| formula | symmetry | theory | formation energy [eV per atom] | observed |
|---|---|---|---|---|
| Zr3S5Te | P31m | r2SCAN+D3(BJ) | -1.73 | - |
| Mn3N2 (manganese nitride) | R-3c | DFT-PBEsol | -0.41 | Mn3N2 (tetragonal, I4/mmm): formation enthalpy -204.2 kJ/mol |
| CsZnI3 (cesium zinc iodide) | C2/m | PET-OMAD-S (machine-learned potential) | -1.13 | - |
| AuAg3 | Cmcm | DFT-r2SCAN | -0.04 | - |
| Pb2TeO5 | C2/m | MACE-MPA-0 (machine-learned potential) | -1.21 | - |
| FeAsTe | P21/c | PET-OMat-S (machine-learned potential) | -0.25 | - |
| Rh2InSn intermetallic | I4/mmm | DFT-PBEsol | -0.41 | - |
| RbAg2Cl3 (rubidium silver chloride) | Immm | DFT-HSE06 | -1.10 | - |